Simulation summary

At the TASK level, N vacancy close to the GaN(1$\bar{1}$00)/Si$_{3}$N$_{4}$ interface (2.5 Å into the amorphous Si3N4 from interface 2, at a site bonded to 3 Si) (remark: one site in one model; the same calculation in HSE06 missed its lab check) shows a (+1/0) charge transition level above the VBM of GaN of 2.89 eV.
At the TASK level, a Ga vacancy decorated with 3 H atoms near the Al$_{2}$O$_{3}$/GaN(0001) interface (3.4 Å into the GaN from interface 1, the Ga face, (0001), of GaN against Al2O3) (remark: one site in one model; one charge is only metastable; the same calculation in HSE06 missed its lab check) shows a (+2/+1) charge transition level above the VBM of GaN of -0.38 eV.